DFT results

HSE06 on r2SCAN geometries gives an In atom (neighbours O at 2.03, 2.05, 2.09 and 2.17 Å; nearest metal Zn at 3.01 Å; 3.83 Å from the defect) at an O vacancy (charge +1; the missing O was bonded to 1 In, 1 Ga and 1 Zn; nearest metals In at 2.1 Å, Ga at 2.2 Å, Zn at 2.4 Å, Zn at 3.2 Å and Ga at 3.2 Å) in amorphous multicomponent oxide with In, Ga and Zn cations in a mole ratio of 1:3:6 (remark: a learned potential made the glass; it may ionize in a larger cell; this form is never the stable one in HSE06) a s-orbital spin population in the atom's PAW sphere of 0.006 electrons, a p-projected spin density integrated over the atomic PAW sphere of 0.002 electrons and an on-site d spin population (PAW sphere) of 0.000 electrons.

transition-state theory on r2SCAN+rVV10 gives the reaction PH3 → PH2* + H* on non-crystalline HfO2 with 6.7 surface OH groups per square nanometer (cell footprint 1.19 nm², gas pressure set to 10 Pa) (remark: this method missed its lab check on sticking probabilities; a lower path may exist; one patch of a glass that a learned potential made; other bonds change too; the product can fall back, so it assumes a further step that takes 1 s; with estimated vibrations) a log10 of the net turnover frequency in s⁻¹ at 150 °C, neglecting competing reactions of -26.6, a log10 of the net turnover frequency in s⁻¹ at 250 °C, neglecting competing reactions of -23.8, a log10 of the net turnover frequency in s⁻¹ at 350 °C, neglecting competing reactions of -21.9 and a log10 of the net turnover frequency in s⁻¹ at 450 °C, neglecting competing reactions of -20.4.

r2SCAN+rVV10 gives one H2 molecule in silicon oxycarbide (amorphous, 9 at% C, 0 at% H, model formula Si42C10O64) (transition-state structure in a ring of 6 Si, 1 C and 5 O atoms at the bottleneck of a single cell, with a closest contact of 2.18 Å (H–O), centered 1.72 Å from the nearest atom in the unperturbed amorphous network) (remark: the glass is a bond-switching model) a total Bader charge of the molecule of 0.01 e, a molecular bond distance d_mol of 0.733 Å, a maximum displacement magnitude among the glass matrix atoms of 0.55 Å and a strain energy of the glass network of 0.37 eV.

r2SCAN-D4//ωB97X-D3(BJ) predicts that gaseous S(O)H (name: hydridooxosulfur) (remark: this method's mean absolute error is over its lab check's limit) has an EA (adiabatic) of 1.09 eV.